First-principles data

Calculations on InMnLaS3 (space group Pnma, #62) with r2SCAN meta-GGA yield a B0 of 42 GPa.
Calculations on MoSbO5 (space group P21/c, #14) with r2SCAN+U yield a B0 of 98 GPa.
Calculations on Al4CuPt (space group P4/mmm, #123) with r2SCAN meta-GGA yield a B0 of 121 GPa.
With r2SCAN meta-GGA, we obtain for Be3ZnTe4 (space group P-43m, #215) a B0 of 57 GPa.
With r2SCAN meta-GGA, we obtain for PdRh2Zr (space group P4/mmm, #123) a B0 of 215 GPa.
With r2SCAN meta-GGA, we obtain for AuScSr (space group P4/nmm, #129) a B0 of 44 GPa.
Calculations on V3Sr2O9 (space group P21/c, #14) with r2SCAN+U yield a B0 of 90 GPa.
With r2SCAN meta-GGA, we obtain for CuPdLa2Si2 (space group P-6m2, #187) a B0 of 91 GPa.